First-principles data

Compound  Case  Functional  Remark  Energy change of reaction from isolated reactants to adsorbed products [eV]  ΔE_rxn (separated reactants → separated products) [eV]
a-SiO2 with an OH site density of 4.1 sites/nm²  reaction O-H* + Ru(acac)3 → O-Ru(acac)2* + Hacac (Ru(acac)3 = tris(acetylacetonato)ruthenium) at a full inhibitor layer of (dimethylamino)trimethylsilane (bound by SiMe3(NMe2) + H* → SiC3H9* + C2H7N; 2.8 per nm²), less one molecule per cell,, 1.45 nm² cell  rev-vdW-DF2//r2SCAN+rVV10  not checked against measurements; one patch of a glass that a learned potential made; the slab has a lower form  0.36  0.63